DFT results

crystal & case & method & remark & Fermi-level-referenced Si 2p binding energy (calibrated with one measured line) [eV] \\
\hline
sandwich of m-phase HfO₂(010) between tungsten (110) slabs (oxygen content raised by 5.6 atoms per nm²) & added Si atom (bonded to 3 O at 1.64 to 1.73 Å and 1 W at 2.68 Å; 2.0 Å into the monoclinic HfO2(010) from the electrode's outer plane) at Si on Hf's site (2.0 Å into the monoclinic HfO2(010) from the electrode's outer plane) in a stack & PBEsol ΔSCF on r2SCAN geometries & atoms' shifts narrowly missed their lab check; one small model of the interface; includes a wider rearrangement of the stack; the oxide's binding energies are probably too high & 101.49 \\